When the reaction WF6 → WF5* + F* (dissociative adsorption) on clean (110) surface of Mo (1.12 nm² surface cell) is calculated with rev-vdW-DF2//r2SCAN+rVV10 (remark: not checked against measurements; other bonds change too), the E_rxn (product vs. separated reactants) is -3.38 eV. We ran RPBE//rev-vdW-DF2 on the reaction Al(N(CH3)2)(MeCp)* → Al(N(CH3)2)* + (MeCp)* on Al/Sc-terminated Al3Sc(111) (remark: this method puts whole depositions too far uphill) and found that its Δ_rE for separately adsorbed species is -0.54 eV. We ran optB88-vdW//r2SCAN+rVV10 on the reaction O-H* + Mo(NtBu)2(NMe2)2 → O-Mo(NtBu)2(NMe2)* + HNMe2 (Mo(NtBu)2(NMe2)2 = bis(tert-butylimido)bis(dimethylamido)molybdenum) at a full inhibitor layer of ethanol (bound by EtOH + OH* → C2H5O* + H2O; 5.4 per nm²) on amorphous Al2O3 with 7.2 OH per 100 Å² of surface (1.11 nm² supercell) (remark: not checked against measurements; a surface atom is drawn up, over an unknown barrier; one patch of a glass that a learned potential made; the slab has a lower form) and found that its ΔE_rxn (separated reactants → adsorbed products) is 0.69 eV. When the reaction SiCl2(g) → SiCl2* (addition to dangling bonds; the Si atom bridges the two sites) at two neighbouring rebonded atoms at a step's foot (bare Si and bare Si) on stepped Si(001)-(2×1) with rebonded SB steps, H-terminated except at the reaction site (4.73 nm² surface cell) is calculated with RPBE//r2SCAN+rVV10 (remark: not checked against measurements), the E_rxn (product vs. separated reactants) is -2.46 eV. When the reaction [C6H17N2Si]* + HfCp2Cl2 → Cl* + [C6H17N2Si]Hf(C5H5)2Cl* (HfCp2Cl2 = dichlorobis(cyclopentadienyl)hafnium) at a full inhibitor layer of bis(dimethylamino)dimethylsilane (bound by SiMe2(NMe2)2 → SiC6H17N2* + ½ H2; 1.9 per nm²) on Ru(0001) (clean surface) (1.57 nm² supercell) is calculated with rev-vdW-DF2//r2SCAN+rVV10 (remark: not checked against measurements), the ΔE_rxn (separated reactants → adsorbed products) is 0.46 eV. We ran r2SCAN+rVV10//rev-vdW-DF2 on Ta(NH)Br* → TaNBr* + H* on the N-terminated ε-TaN(10-11) surface (remark: this method puts whole depositions too far uphill) and found that its Δ_rE for separately adsorbed species is -0.69 eV. We ran RPBE//rev-vdW-DF2 on cleavage of adsorbed cyclo[CH(SiH2)CHCHCHCH] into adsorbed cyclopentadienyl and adsorbed SiH2 on the Si-terminated NiSi2(111) surface (remark: not checked against measurements) and found that its Δ_rE for separately adsorbed species is 0.22 eV. When the reaction of Ir(acac)2* with H* to form Ir(acac)* and Hacac* on the Ir(111) surface (Hacac: acetylacetone (enol), acac: acetylacetonate) is calculated with r2SCAN+rVV10//rev-vdW-DF2 (remark: this method puts whole depositions too far uphill), the Δ_rE for separately adsorbed species is -0.02 eV. We ran RPBE//r2SCAN+rVV10 on the etch step *Ga + *OH + HBr(g) → *Ga-Br + H2O(g) (HBr turning OH into H2O) on OH- and H-covered (10-10) face of GaN (one OH on each topmost gallium, one H on each topmost nitrogen) (0.99 nm² surface cell) (remark: not checked against measurements) and found that its ΔE_rxn with reactants and products at infinite separation is -0.53 eV, its energy of the adsorbed products relative to the separated reactants is -0.73 eV and its desorption energy of the gas-phase product is 0.20 eV. We ran HSE06-D3(BJ)//r2SCAN+rVV10 on the reaction O-H* + Ru(EtCp)(NC4H4) → O-Ru(NC4H4)* + EtCpH (Ru(EtCp)(NC4H4) = (ethylcyclopentadienyl)(pyrrolyl)ruthenium) on methylated a-SiO2 representing SiOCH, with surface densities of 2.8 nm⁻² for Si-CH3 and 1.4 nm⁻² for OH (1.45 nm² supercell) (remark: not checked against measurements; one patch of a glass that a learned potential made; the slab may have a lower form) and found that its ΔE_rxn (separated reactants → adsorbed products) is 0.52 eV, its reaction energy between isolated reactants and isolated products is 2.28 eV and its product desorption energy is 1.76 eV. We ran r2SCAN+rVV10//rev-vdW-DF2 on the reaction Ti(CH3)2* → Ti(CH2)(CH3)* + H* on Si-terminated C54-TiSi2(111) (remark: this method puts whole depositions too far uphill) and found that its Δ_rE for separately adsorbed species is -0.04 eV. When the reaction O-H* + Ru(EtCp)(NC4H4) → O-Ru(EtCp)* + pyrrole (Ru(EtCp)(NC4H4) = (ethylcyclopentadienyl)(pyrrolyl)ruthenium) on amorphous HfO2 with 6.7 OH per nm² (1.19 nm² cell) is calculated with r2SCAN+rVV10 (remark: not checked against measurements; one patch of a glass that a learned potential made), the ΔE_rxn (separated reactants → adsorbed products) is -0.24 eV, the reaction energy between isolated reactants and isolated products is 0.43 eV, the ΔE_r for non-interacting reactants going to non-interacting products, with the surface annealed is 0.24 eV and the product desorption energy is 0.67 eV.